Calculated properties

| Crystal | Symmetry | Theory | Result |
|---|---|---|---|
| BaCa2O3 | Immm, #71 | PBEsol | harmonic mean of the directional hole effective masses 0.879 m₀; isotropic shear modulus μ (Hill approximation) 38.09 GPa; Young's modulus (Voigt–Reuss–Hill average) 99.61 GPa; ν_VRH 0.308; longitudinal wave speed cL in a polycrystal 5.549 km/s |
| Mg3Sc3Rh2 | P-62m | HSE06 | formation enthalpy -0.59 eV atom⁻¹ |